Pmmn CuTe(001) on P-3m1 CaCd2Sb2(0001)
functional: r2SCAN+rVV10 with HSE06 band edges
remark: this method failed a lab check: a barrier's change between two metals on one substrate
Schottky barrier height for electrons: 0.916 eV
Schottky barrier height for holes: -0.337 eV

tetragonal Ta₃B₂ (110)/cubic CaO (100) interface
functional: r2SCAN+rVV10 with HSE06 band edges
remark: this method failed a lab check: a barrier's change between two metals on one substrate
Schottky barrier height for electrons: 1.28 eV
Schottky barrier height for holes: 4.03 eV

P-6m2 WC(10-10) on Pnma LaYO3(001), fit 3
functional: r2SCAN+rVV10 with HSE06 band edges
remark: this method failed a lab check: a barrier's change between two metals on one substrate
Schottky barrier height for electrons: 3.20 eV
Schottky barrier height for holes: 3.16 eV

tetragonal TaP (001)/monoclinic ZrO₂ (111̄) interface
functional: r2SCAN+rVV10 with HSE06 band edges
remark: this method failed a lab check: a barrier's change between two metals on one substrate
Schottky barrier height for electrons: 1.02 eV
Schottky barrier height for holes: 4.18 eV

Fm-3m Cu(110) on P3121 GaPO4(10-12), fit 3
functional: r2SCAN+rVV10 with HSE06 band edges
remark: this method failed a lab check: a barrier's change between two metals on one substrate
Schottky barrier height for electrons: 3.13 eV
Schottky barrier height for holes: 3.58 eV

Pd(001) on Ti-ended PbTiO3(100) (tetragonal perovskite structure)
functional: r2SCAN+rVV10 with HSE06 band edges
Schottky barrier height for electrons: 1.41 eV

pyrochlore Bi₂Ir₂O₇ (110)/cubic InAs (110) interface
functional: r2SCAN+rVV10 with HSE06 band edges
remark: this method failed a lab check: a barrier's change between two metals on one substrate
Schottky barrier height for electrons: -0.457 eV
Schottky barrier height for holes: 0.748 eV

I4/mcm Ta5Si3(110) on R-3m RbPrSe2(10-11)
functional: r2SCAN+rVV10 with HSE06 band edges
remark: this method failed a lab check: a barrier's change between two metals on one substrate; 4f levels left out
Schottky barrier height for electrons: 0.237 eV
Schottky barrier height for holes: 2.28 eV